Computed values

[SCAN] TiSb [Fm-3m] (remark: doubtful: it includes the strain energy of another functional's geometry): formation energy per atom = -0.35 eV/atom; vs experimental value: TiSb (P63/mmc): formation enthalpy = -140.6 kJ/mol (combustion calorimetry)
[LAK] PbGe₇ [Pmm2] (remark: doubtful: it includes the strain energy of another functional's geometry): formation energy per atom = 0.16 eV/atom